HISS run on rhombohedral perovskite LaAlO3, point defect H(i), total magnetic moment 1 μB for q = 0 and 0 μB for q = -1 (remark: one charge is never the lowest (negative U); one vibration describes it poorly; from an extrapolated curve; such barriers missed their lab check, and real ones can be far lower) finished: classical thermal barrier for electron capture from the 1D configuration-coordinate model, starting charge state 0 = 0.00 eV
r²SCAN run on polar orthorhombic HfO2 [Pca21], point defect Al(Hf), total magnetic moment 2 μB for q = +1 and 1 μB for q = 0 (remark: the same atoms are lower as another defect; one charge would lose its carrier to a band; from an extrapolated curve; such barriers missed their lab check, and real ones can be far lower) finished: classical barrier to hole trapping by the defect in charge state 0, from configuration-coordinate curves = 0.27 eV, Marcus hole-capture barrier, q = 0 = 0.29 eV
r²SCAN run on hexagonal La2O3 [P-3m1], Si on La's site, net spin 0 μB at charge +1 and 1 μB at charge 0 (remark: one charge is never the lowest (negative U); depends on the cell's size; from an extrapolated curve; such barriers missed their lab check, and real ones can be far lower) finished: classical thermal barrier for electron capture from the 1D configuration-coordinate model, starting charge state +1 = 0.10 eV, Marcus activation energy for electron capture by the defect in charge state +1 = 0.11 eV
HSE06 run on wurtzite GaN [P63mc], Zn(Ga)-V(Ga) complex, N↑ − N↓ equivalent to 2 μB at q = -2 and 1 μB at q = -3, higher-lying local minimum at q = -3 (remark: the pair isn't bound at some charges; from an extrapolated curve; such barriers missed their lab check, and real ones can be far lower) finished: classical thermal barrier for electron capture from the 1D configuration-coordinate model, starting charge state -2 = 0.05 eV, classical barrier to hole trapping by the defect in charge state -3, from configuration-coordinate curves = 1.65 eV